DFT (r2SCAN) predicts that Cd7S2Se2Te3 (R3m) (on the lattice of Hg7S2Se2Te3) has a mean distance to the nearest neighbour of 2.671 Å and a mean distance from the Cd site to its 4 nearest neighbours of 2.725 Å.
DFT (r2SCAN) predicts that La₃CAs (Pm3̄m) (cell parameters taken from La₃CSb) has a mean distance to the nearest neighbour of 2.809 Å and a mean distance from the As site to its 12 nearest neighbours of 3.668 Å.